Simulation summary

InAsS4 in I-4, No. 82, substitutional zinc on the indium site, 1 in 5 by vdW-DF-C09 (remark: doubtful: it includes the strain energy of another functional's geometry) => substitution energy 0.83 eV